compound & system & method & work function [eV] \\
\hline
Nb5Ni & (010) film, about 13 Å thick ({110} on the underlying cubic axes) & HISS+SOC & 4.54 \\